First-principles data

compound	case	functional	remark	work function Φ of the uncoated substrate [eV]
bare (111)-oriented silver surface	ordered monolayer of the thiol C8H18S (R-SH → RS* + ½ H2, R = octyl), coverage 4.63 molecules nm⁻², 1 per surface cell	optB88-vdW on rev-vdW-DF2 geometries	not checked against measurements; noisy by about 0.05 eV	4.78
bare (110)-oriented tungsten surface	ordered monolayer of the carboxylic acid C12H24O2 (R-COOH → RCOO* + ½ H2, R = undecyl), coverage 3.54 molecules nm⁻², 1 per surface cell	r2SCAN+rVV10 on rev-vdW-DF2 geometries	not checked against measurements	5.02
bare (100)-oriented copper surface	ordered monolayer of the phosphonic acid C8H19O3P (R-PO(OH)2 → RPO3H* + ½ H2, R = octyl), coverage 3.94 molecules nm⁻², 1 per surface cell	optB88-vdW on rev-vdW-DF2 geometries	not checked against measurements; noisy by about 0.05 eV	4.88
bare (111)-oriented gold surface	ordered monolayer of the thiol C4H10S (R-SH → RS* + ½ H2, R = butyl), coverage 5.49 molecules nm⁻², 2 per surface cell	r2SCAN+rVV10 on rev-vdW-DF2 geometries	not checked against measurements; without the herringbone reconstruction	5.28
bare (110)-oriented molybdenum surface	ordered monolayer of the alkyne C6H10 (R-C≡CH → RCC* + ½ H2, R = butyl), coverage 3.58 molecules nm⁻², 1 per surface cell	optB88-vdW on rev-vdW-DF2 geometries	not checked against measurements; noisy by about 0.05 eV	4.85
bare (0001)-oriented ruthenium surface	ordered monolayer of the carboxylic acid C12H24O3 (R-COOH → RCOO* + ½ H2, R = 11-hydroxyundecyl), coverage 3.97 molecules nm⁻², 1 per surface cell	optB88-vdW on rev-vdW-DF2 geometries	not checked against measurements; noisy by about 0.05 eV	5.32
clean TiN(100) surface	ordered monolayer of the carboxylic acid C3H6O2 (R-COOH → RCOO* + ½ H2, R = ethyl), coverage 3.2 molecules nm⁻², 2 per surface cell	optB88-vdW on rev-vdW-DF2 geometries	not checked against measurements; noisy by about 0.05 eV	3.19
bare (0001)-oriented cobalt surface	ordered monolayer of the phosphonic acid C4H11O3P (R-PO(OH)2 → RPO3H* + ½ H2, R = butyl), coverage 4.76 molecules nm⁻², 1 per surface cell	optB88-vdW on rev-vdW-DF2 geometries	not checked against measurements; noisy by about 0.05 eV	5.23